Simulation summary

- interstitial H near the SiO2/4H-SiC interfaces on both polar faces, 1.5 Å into the amorphous SiO2 from interface 2, the C face, (000-1), of 4H-SiC against SiO2, bonded to 2 O at charge +1, bonded to 1 O at charge -1: HSE06 (remark: one site in one model; a metastable level; the H stays a proton, with its electrons on the stack's own atoms; this method missed its lab check) Fermi level above the 4H-SiC VBM at which charge states +1 and 0 have equal formation energy 2.17 eV, EC − E(+1/0) for 4H-SiC 0.96 eV, ε(+1/0) − E_VBM, a-SiO2 4.46 eV, depth of the (+1/0) defect level below the conduction band edge of amorphous SiO2 3.01 eV